Calculated properties

HSE predicts that hexagonal SrAg₃Al₂ (P6/mmm, hexagonal) has a calculated energy band gap of 0.00 eV.
r²SCAN predicts that CaLaSi2 (Pmc21) has a formation energy of -0.69 eV atom⁻¹.
GGA-PBEsol gives tetragonal BaScSb (P4/nmm, tetragonal) a calculated density of 5.295 g/cm³, a nearest-neighbor distance averaged over all atoms of 3.147 Å, a lattice constant a of 4.612 Å, a cell parameter along the c axis of 8.964 Å and a ⟨dNN⟩ (Sc site, 8-fold coordination) of 3.120 Å.
GW (G0W0@HSE06) gives half-Heusler TiPtGe (F-43m) (at 6 GPa) a calculated smallest valence-to-conduction band gap at the same k-point of 2.458 eV.
GGA-PBEsol predicts that Sc2InGaN4 (P4mm) has a calculated smallest valence-to-conduction band gap at the same k-point of 0.463 eV.
MACE-MPA-0 (machine-learned potential) predicts that η-AuSn₄ (Ccce, orthorhombic) (+1.6% (001) biaxial strain, out-of-plane dimension fixed) (remark: without LO-TO splitting) has a highest phonon wavenumber at q = 0 (without LO–TO splitting) of 111 cm⁻¹.
AK13 predicts that tetragonal BeCdZn₂S₄ (I4̄2m, tetragonal) has a conduction-band effective mass of 0.34 m_0.
AFQMC predicts that trigonal BiSbSSe₂ (P3m1, trigonal) has a cohesive energy per atom of 3.085 eV atom⁻¹.
PET-MAD-S 1.6 (machine-learned potential) predicts that rhombohedral GaAl₂B₂Sb₅ (R3m, rhombohedral) (remark: without LO-TO splitting) has a highest phonon wavenumber at q = 0 (without LO–TO splitting) of 585 cm⁻¹.
GGA-PBEsol gives tetragonal MgHg₂WN₄ (I4̄2m, tetragonal) (remark: doubtful) a mean electronic dielectric constant ε∞ of 9.070 and a polarization-averaged long-wavelength refractive index of 3.012.
Experimentally, unstrained CuGaSe2 (chalcopyrite, I-42d) has a highest zone-centre phonon of 273 cm⁻¹ (single crystal, E mode, Raman). LDA gives chalcopyrite CuGaSe₂ (I4̄2d, tetragonal) (ε_biax = +2.25% in the (110) plane) (remark: without LO-TO splitting) a highest phonon wavenumber at q = 0 (without LO–TO splitting) of 242 cm⁻¹.
HSE predicts that hexagonal ordered Hg₀.₅Zn₀.₅Se (P6₃mc, hexagonal) has a calculated smallest valence-to-conduction band gap at the same k-point of 0.730 eV.
r2SCAN+D3(BJ) gives monoclinic Pt₂ZrTiS₄Se₄ (C2/m, monoclinic) a lowest optical phonon frequency at Γ (imaginary shown as negative) of -155.0 cm⁻¹.
GGA-PBEsol gives RuRhPtAl3 (Amm2) (+3% biaxial strain in the (001) plane) a mean atomic volume of 13.9 A^3/atom.
SevenNet-0 (machine-learned potential) predicts that rhombohedral Sc₆WO₁₂ (R3̄, rhombohedral) (+3.6% shear deformation between [11̄00] and [0001]) (remark: without LO-TO splitting) has a highest phonon wavenumber at q = 0 (without LO–TO splitting) of 781 cm⁻¹.
GGA-PBEsol gives cubic HgO₂ (Pa3̄, cubic) (pressurized to 15 GPa) an average DOS within approximately ±0.4 eV of the Fermi level of 0.235 states/eV per atom.
HSE gives trigonal ordered Mg₀.₁₂₅Zn₀.₈₇₅O (P3m1, trigonal) (ε_biax = +3% in the (0001) plane) a calculated smallest valence-to-conduction band gap at the same k-point of 2.812 eV.
LDA gives orthorhombic NbTa₂Mo₃ (Amm2, orthorhombic) a formation energy of -0.11 eV atom⁻¹.
HSE gives tetragonal Ta₅Fe (P4/mmm, tetragonal) (ε_biax = +2.4% in the (100) plane) (remark: without LO-TO splitting) a highest phonon wavenumber at q = 0 (without LO–TO splitting) of 208 cm⁻¹.
r²SCAN predicts that orthorhombic GeCu₂O₄ (Fddd, orthorhombic) (ε_biax = +1% in the (110) plane) has a lowest optical phonon frequency at Γ (imaginary shown as negative) of 108.5 cm⁻¹.
SCAN gives tetragonal Na₂BaP₂ (I4/mmm, tetragonal) a mean atomic volume of 24.6 A^3/atom.
HSE gives trigonal Ga₃P₂As (P3m1, trigonal) (+3% (0001) biaxial strain, out-of-plane dimension fixed) a calculated smallest valence-to-conduction band gap at the same k-point of 1.639 eV.
WC predicts that monoclinic ordered AlP₀.₄As₀.₆ (Cm, monoclinic) has a calculated energy band gap of 1.33 eV.
vdW-DF3-opt2 gives cubic CTe (P2₁3, cubic) a mean atomic volume of 19.7 A^3/atom.